According to MACE-MPA-0 (machine-learned potential), La2PdSn3 (Cm) has a shear modulus (Hill average) of 24.87 GPa, a Young's modulus (Hill average) of 65.99 GPa, a Poisson's ratio (Hill average) of 0.327, a longitudinal speed of sound in a polycrystal of 3.561 km/s, a transverse speed of sound in a polycrystal of 1.807 km/s and an elastic Debye temperature of 201.2 K.

At the MACE-MPA-0 (machine-learned potential) level, Ni2CuAl5 (Pm) shows a shear modulus (Hill average) of 39.43 GPa, a Young's modulus (Hill average) of 106.9 GPa, a Poisson's ratio (Hill average) of 0.355, a longitudinal speed of sound in a polycrystal of 6.005 km/s, a transverse speed of sound in a polycrystal of 2.845 km/s and an elastic Debye temperature of 400.7 K.

At the rev-vdW-DF2 level, AsHHgSi (P3m1) shows a shear modulus (Hill average) of 11.15 GPa, a Young's modulus (Hill average) of 28.08 GPa, an elastic constant C11 of 75.56 GPa, an elastic constant C12 of 15.70 GPa and an elastic constant C13 of 5.36 GPa.

At the PBEsol level, CdPb4S3Se2 (I4mm) shows a shear modulus (Hill average) of 25.71 GPa, a Young's modulus (Hill average) of 66.93 GPa, an elastic constant C11 of 93.13 GPa, an elastic constant C12 of 55.50 GPa, an elastic constant C13 of 19.51 GPa and an elastic constant C33 of 131.4 GPa.

At the PET-OMAD-S (machine-learned potential) level, CN2Nb2Ti (I4mm) shows a shear modulus (Hill average) of 169.7 GPa, a Young's modulus (Hill average) of 422.0 GPa, an elastic constant C11 of 493.9 GPa, an elastic constant C12 of 245.7 GPa, an elastic constant C13 of 105.1 GPa and an elastic constant C33 of 568.5 GPa.

At the SevenNet-l3i5+D3(BJ) (machine-learned potential) level, Cs3TeO4F (P-43m) shows a shear modulus (Hill average) of 9.21 GPa, a Young's modulus (Hill average) of 24.50 GPa, an elastic constant C11 of 32.79 GPa, an elastic constant C12 of 19.73 GPa, an elastic constant C44 of 11.59 GPa and a Poisson's ratio (Hill average) of 0.331.

According to PBEsol, HgMgPb2Te4 (P2/m) has a shear modulus (Hill average) of 17.68 GPa, a Young's modulus (Hill average) of 47.27 GPa, a Poisson's ratio (Hill average) of 0.337, a longitudinal speed of sound in a polycrystal of 3.000 km/s, a transverse speed of sound in a polycrystal of 1.488 km/s and an elastic Debye temperature of 160.2 K.

According to HISS, Au5Ti (P-62m) has a shear modulus (Hill average) of 39.39 GPa, a Young's modulus (Hill average) of 109.1 GPa, an elastic constant C11 of 237.8 GPa, an elastic constant C12 of 160.6 GPa, an elastic constant C13 of 104.0 GPa and an elastic constant C33 of 225.3 GPa.

According to PBEsol, As2Ga3InSb2 (Pm) has a shear modulus (Hill average) of 30.26 GPa, a Young's modulus (Hill average) of 76.74 GPa, a highest zone-centre vibration of the computed cell of 242.8 cm⁻¹, an energy of mixing from InGa3Sb4 and InGa3As4 in the Pm structure of 24.29 meV/atom, a Poisson's ratio (Hill average) of 0.268 and a Vickers hardness (empirical estimate) of 4.569 GPa.

According to MACE-MPA-0 (machine-learned potential), Ba3O9TiZr2 (P-3m1) has a shear modulus (Hill average) of 87.01 GPa, a Young's modulus (Hill average) of 219.4 GPa, an elastic constant C11 of 267.9 GPa, an elastic constant C12 of 95.06 GPa, an elastic constant C13 of 95.65 GPa and an elastic constant C33 of 265.5 GPa.

According to PET-OMat-S (machine-learned potential), HfPSe (Immm) has a shear modulus (Hill average) of 62.85 GPa, a Young's modulus (Hill average) of 157.2 GPa, a Poisson's ratio (Hill average) of 0.250, a longitudinal speed of sound in a polycrystal of 4.749 km/s, a transverse speed of sound in a polycrystal of 2.741 km/s and an elastic Debye temperature of 339.0 K.

At the MACE-MPA-0 (machine-learned potential) level, Ag2NiY3 (P4/mmm) shows a shear modulus (Hill average) of 26.97 GPa, a Young's modulus (Hill average) of 71.31 GPa, an elastic constant C11 of 105.7 GPa, an elastic constant C12 of 44.39 GPa, an elastic constant C13 of 50.57 GPa and an elastic constant C33 of 97.91 GPa.

At the PET-OMat-S (machine-learned potential) level, Co2RhSiY2 (C2/m) shows a shear modulus (Hill average) of 50.97 GPa, a Young's modulus (Hill average) of 135.3 GPa, a Poisson's ratio (Hill average) of 0.327, a longitudinal speed of sound in a polycrystal of 5.203 km/s, a transverse speed of sound in a polycrystal of 2.636 km/s and an elastic Debye temperature of 348.4 K.

At the PBEsol level, CSiTi2 (Imm2) shows a shear modulus (Hill average) of 93.35 GPa, a Young's modulus (Hill average) of 241.1 GPa, a Poisson's ratio (Hill average) of 0.291, a longitudinal speed of sound in a polycrystal of 8.213 km/s, a transverse speed of sound in a polycrystal of 4.457 km/s and an elastic Debye temperature of 646.7 K.

At the MACE-MPA-0 (machine-learned potential) level, KCd2InTeSe3 (Cm) shows a shear modulus (Hill average) of 7.06 GPa, a Young's modulus (Hill average) of 19.31 GPa, a highest zone-centre vibration of the computed cell of 198.2 cm⁻¹, a Poisson's ratio (Hill average) of 0.368, a longitudinal speed of sound in a polycrystal of 2.728 km/s and a transverse speed of sound in a polycrystal of 1.248 km/s.

According to PBEsol, Au3Br6CsNa2 (C2/m) has a shear modulus (Hill average) of 1.72 GPa, a Young's modulus (Hill average) of 4.90 GPa, a Poisson's ratio (Hill average) of 0.421, a longitudinal speed of sound in a polycrystal of 1.692 km/s and a transverse speed of sound in a polycrystal of 0.625 km/s.

At the PET-MAD-S 1.6 (machine-learned potential) level, antiperovskite ILi3O shows a shear modulus (Hill average) of 28.55 GPa, a Young's modulus (Hill average) of 71.37 GPa, an elastic constant C11 of 70.18 GPa, an elastic constant C12 of 36.28 GPa, an elastic constant C44 of 40.48 GPa and a Poisson's ratio (Hill average) of 0.250.

According to SevenNet-l3i5 (machine-learned potential), Co3CuMo2 (R-3m) has a shear modulus (Hill average) of 103.7 GPa, a Young's modulus (Hill average) of 272.3 GPa, an elastic constant C11 of 424.6 GPa, an elastic constant C12 of 175.9 GPa, an elastic constant C13 of 169.9 GPa and an elastic constant C33 of 321.2 GPa.

At the PBEsol level, disilver selenide (Pnma) shows a shear modulus (Hill average) of 17.39 GPa, a Young's modulus (Hill average) of 48.67 GPa, an energy relative to the P212121 structure of 9.32 meV/atom, a Poisson's ratio (Hill average) of 0.400, a longitudinal speed of sound in a polycrystal of 3.518 km/s and a transverse speed of sound in a polycrystal of 1.438 km/s.

According to PET-OMat-S+D3(BJ) (machine-learned potential), Al3BrHg3I2S3 (P31m) has a shear modulus (Hill average) of 11.05 GPa, a Young's modulus (Hill average) of 27.85 GPa, a highest zone-centre vibration of the computed cell of 484.8 cm⁻¹, an energy of mixing from HgAlSBr and HgAlSI in the P3m1 structure of -3.131 meV/atom, a Poisson's ratio (Hill average) of 0.261 and a longitudinal speed of sound in a polycrystal of 2.515 km/s.

According to PET-OMat-S (machine-learned potential), Mg3Y3ZnSi2 (P-62m) has a shear modulus (Hill average) of 44.19 GPa, a Young's modulus (Hill average) of 108.9 GPa, an elastic constant C11 of 117.2 GPa, an elastic constant C12 of 29.95 GPa, an elastic constant C13 of 53.91 GPa and an elastic constant C33 of 100.3 GPa.

At the SevenNet-0 (machine-learned potential) level, Al2Cu2S3Se (C2) shows a shear modulus (Hill average) of 28.32 GPa, a Young's modulus (Hill average) of 75.21 GPa, a highest zone-centre vibration of the computed cell of 396.2 cm⁻¹, an energy of mixing from CuAlSe2 and CuAlS2 in the I-42d structure of 6.471 meV/atom, a Poisson's ratio (Hill average) of 0.328 and a longitudinal speed of sound in a polycrystal of 5.402 km/s.

At the MACE-MPA-0 (machine-learned potential) level, AgMgO3SV (P1) shows a shear modulus (Hill average) of 10.04 GPa, a Young's modulus (Hill average) of 27.02 GPa, a Poisson's ratio (Hill average) of 0.346, a longitudinal speed of sound in a polycrystal of 3.572 km/s, a transverse speed of sound in a polycrystal of 1.734 km/s and an elastic Debye temperature of 218.5 K.

According to GFN1-xTB (tight binding), Ga5As4Sb (R3m) has a shear modulus (Hill average) of 25.09 GPa, a Young's modulus (Hill average) of 65.45 GPa, an elastic constant C11 of 91.34 GPa, an elastic constant C12 of 41.40 GPa, an elastic constant C13 of 32.25 GPa and an elastic constant C33 of 107.1 GPa.

At the MACE-MPA-0 (machine-learned potential) level, Al2Hg2Sr (I4/mmm) shows a shear modulus (Hill average) of 17.61 GPa, a Young's modulus (Hill average) of 47.53 GPa, an elastic constant C11 of 69.48 GPa, an elastic constant C12 of 36.60 GPa, an elastic constant C13 of 45.65 GPa and an elastic constant C33 of 85.37 GPa.

At the PBEsol level, Ba6S2Se3Te (C2/m) shows a shear modulus (Hill average) of 22.56 GPa, a Young's modulus (Hill average) of 56.98 GPa, a highest zone-centre vibration of the computed cell of 180.7 cm⁻¹, an energy of mixing from Ba2SeTe and Ba2SeS in the P4/mmm structure of 1.630 meV/atom, a Poisson's ratio (Hill average) of 0.263 and a longitudinal speed of sound in a polycrystal of 3.767 km/s.

According to PBEsol, Ga2MnReSi2 (Imma) has a shear modulus (Hill average) of 139.1 GPa, a Young's modulus (Hill average) of 337.6 GPa, a highest zone-centre vibration of the computed cell of 445.5 cm⁻¹, an energy of mixing from ReGaSi and MnGaSi in the P4/nmm structure of 25.49 meV/atom, a Poisson's ratio (Hill average) of 0.213 and a longitudinal speed of sound in a polycrystal of 6.382 km/s.

At the MACE-MPA-0 (machine-learned potential) level, HfMgO6Sc2 (R3) shows a shear modulus (Hill average) of 78.30 GPa, a Young's modulus (Hill average) of 200.8 GPa, an elastic constant C11 of 280.5 GPa, an elastic constant C12 of 124.0 GPa, an elastic constant C13 of 90.09 GPa and an elastic constant C33 of 227.5 GPa.

At the PBEsol level, Cd2Hg4SeS5 (Cm) shows a shear modulus (Hill average) of 15.66 GPa, a Young's modulus (Hill average) of 43.12 GPa, a highest zone-centre vibration of the computed cell of 285.2 cm⁻¹, an energy of mixing from CdHg2S3 and CdHg2Se3 in the Cmc21 structure of 3.871 meV/atom, a Poisson's ratio (Hill average) of 0.377 and a longitudinal speed of sound in a polycrystal of 3.409 km/s.

According to CAM-B3LYP, As2Cs2LiNa3 (Pm) has a shear modulus (Hill average) of 6.49 GPa, a Young's modulus (Hill average) of 17.10 GPa, a Poisson's ratio (Hill average) of 0.319, a longitudinal speed of sound in a polycrystal of 2.779 km/s, a transverse speed of sound in a polycrystal of 1.434 km/s and an elastic Debye temperature of 150.0 K.

At the SevenNet-l3i5 (machine-learned potential) level, BaCdTe2 (I-4m2) shows a shear modulus (Hill average) of 10.24 GPa, a Young's modulus (Hill average) of 27.62 GPa, an elastic constant C11 of 55.06 GPa, an elastic constant C12 of 12.47 GPa, an elastic constant C13 of 20.57 GPa and an elastic constant C33 of 58.45 GPa.

According to PBEsol, SnSr2Te3 (Immm) has a shear modulus (Hill average) of 21.45 GPa, a Young's modulus (Hill average) of 54.31 GPa, a Poisson's ratio (Hill average) of 0.266, a longitudinal speed of sound in a polycrystal of 3.529 km/s and a transverse speed of sound in a polycrystal of 1.993 km/s.